DFT results

Calculations on Co2PtSc5 (I4/mcm, #140) with r2SCAN yield a mean spins within spheres (Co) of 0.68 μB.

Calculations on LiPrO2 (P21/c) with r2SCAN shifted to the HSE06 gap (remark: 4f levels left out) yield an onset of direct absorption at 1 per μm of 5.48 eV, a computed onset above band gap of 0.53 eV, an onset of direct absorption at 10 per μm of 5.90 eV, a direct absorption at 589 nm of 0.00 per μm and an efficiency of an ideal solar cell 0.5 μm thick by direct absorption of 0.0 %.

With r2SCAN + SOC, we obtain for C20H18N4 (P-1, #2) a valence spin splitting of 0.00 meV, a valence spin splitting coefficient α of 0.00 eV Å, a conduction spin splitting of 0.00 meV and a conduction spin splitting coefficient α of 0.00 eV Å.

Calculations on La3Ru2Ge4 (C2/m) with r2SCAN yield a shear modulus of 40.4 GPa, a Young's modulus of 105 GPa, a Poisson ratio of 0.30, a density of 7.49 g/cm³, a hydrostatic bulk modulus of 89.1 GPa and a universal anisotropy index of 1.0.